cubic HfZrMo4 (F-43m, no. 216), vanadium substituting for Zr, 1 of 4 replaced / PBEsol / density of states within about 0.4 eV of the Fermi level 0.643 states/eV per atom
orthorhombic Si2GeSn (Pmm2, no. 25), neutral Sn self-interstitial (Sn_i), 32-atom supercell, referenced to the pure elements / PBE (remark: doubtful: it includes the strain energy of another functional's geometry) / formation energy 3.66 eV
trigonal WMo2(10-10) surface (P-3m1, no. 164), 3.8 Å slab / LDA / work function 4.06 eV
MgCd4ZnS6 (Pm) / BLYP / mean electron effective mass 0.17 m_e
trigonal Au2Cu(0001) surface (P-3m1, no. 164), 13.4 Å slab / WC (remark: doubtful: it includes the strain energy of another functional's geometry) / surface energy 0.86 J/m2
GaAlSb2 (R3m), Si substituting for Sb (next to 3 Al and 1 Ga), 1 in 14 / PBE / lattice constant a 4.365 Å / lattice constant c 21.45 Å / mean distance from the doped site to its 4 nearest neighbours 2.456 Å / change in volume per atom -2.026 %
SnSi2Ge3 (P3m1) / PBE / lattice constant a 4.103 Å / lattice constant c 10.11 Å
orthorhombic NiGe (Pnma), (010) surface, 6.9 Å film / PBE (remark: doubtful: it includes the strain energy of another functional's geometry) / surface energy 1.44 J/m2
Al3NPAs (P3m1), (11-20) surface, 7.3 Å film / LDA / calculated band gap 1.22 eV
Ge3Si5 (R3m), As substituting for Si (site 5 of 5), 5% As / PBEsol / lattice constant a 3.908 Å / lattice constant c 38.16 Å / mean distance from the doped site to its 4 nearest neighbours 2.468 Å / change in volume per atom 0.375 %
MnFeNi2 (Pmmm), (110) surface, 4.0 Å film / MACE-MPA-0 (machine-learned potential) (remark: not the ground state) / surface energy 1.72 J/m2
monoclinic InAlN2(010) surface (Cm, no. 8), 5.0 Å slab / r2SCAN / ionization energy 5.32 eV
M'-YTaO4 (P2/c), neutral O vacancy (4-fold site), 24-atom cell / PBE / largest shift of a host atom 0.098 Å
monoclinic Ga3Al3As3Bi2Sb (Cm, no. 8) / PBE / volume 27.7 Å³/atom
rhombohedral NaInS2 (R-3m, no. 166) / PBEsol / static dielectric constant 14.6
monoclinic MgCd2O3 (Cm, no. 8) / r2SCAN (remark: doubtful: it includes the strain energy of another functional's geometry) / formation energy -1.72 eV/atom
TiTaSi4 (F222), (110) surface, 8.3 Å film / PBEsol / work function 4.29 eV
SrSnF4 (R-3m), S substituting for F (next to 3 Sn and 1 Sr), 1 in 16 / PBEsol / substitution energy 4.68 eV
hexagonal FeCo5 (P-6m2, no. 187) / PBEsol / volume 10.5 Å³/atom
tetragonal Ba3In2O5F2 (I4/mmm, no. 139), Ti substituting for In (TiIn), 1 of 4 replaced / PET-OMat-S (machine-learned potential) / substitution energy -4.04 eV
skutterudite LaOs4P12, As substituting for P (AsP), 1 of 24 replaced / MACE-MPA-0 (machine-learned potential) / substitution energy 0.52 eV
InAl2GaAs3Sb (Cm) / PBEsol (remark: doubtful: the gap is so narrow that the bands may be crossed or inverted) / calculated band gap 0.10 eV
orthorhombic CoNiSi2 (Pmn2_1, no. 31) / MACE-MPA-0 (machine-learned potential) / volume 11.8 Å³/atom
chalcopyrite CdSnAs2 / r2SCAN / density 5.569 g/cm³ / mean distance to the nearest neighbour 2.634 Å / lattice constant a 6.146 Å / lattice constant c 12.03 Å / mean distance from As to its 4 nearest neighbours 2.643 Å; vs experiment: density 5.72 g/cm³ (chalcopyrite), a = 6.094, c = 11.918 Å (chalcopyrite, x-ray diffraction)